Computed values

When the reaction Ta-O + HF → Ta-F + H-O of one molecule with one Ta-O bond in Ta2O5 (amorphous) (in the absence of the molecule, at one typical unreacted 2.07 Å bond, where the Ta to be attacked has 6 O ligands and the leaving O binds 3 Ta at 106° and 106° to that bond) is calculated with r2SCAN+rVV10 (remark: a learned potential made the glass), the QTAIM charge of the attacked Ta center is 2.95 e and the partial charge (Bader) on the leaving O is -1.24 e.